Calculated properties

| Crystal | System | Theory | Remark | Onset energy of the oxygen K-edge NEXAFS spectrum at the 0.25 Mb level [eV] | Centroid energy of the O K-edge absorption spectrum between 528 and 548 eV [eV] | 1st peak energy in O K-XANES (of 2 peaks) [eV] | O K-edge absorption peak energy (2nd of 2 peaks) [eV] |
|---|---|---|---|---|---|---|---|
| amorphous InGaZnO4 | O atom (of a hydroxyl; neighbours In at 2.15 Å (which has 6 O), In at 2.25 Å (6 O), In at 2.51 Å (6 O); H at 0.991 Å; 0.99 Å from the defect) at interstitial H (charge +1; as a hydroxyl; nearest metals In at 2.5 Å, In at 2.7 Å, Ga at 2.7 Å, Ga at 2.9 Å and In at 3.1 Å), 1 eV broadening, energy scale calibrated to ZnO's measured peak | r2SCAN with half a core hole | such values missed their lab check; a learned potential made the glass | 533.42 | 539.60 | 535.2 | 540.4 |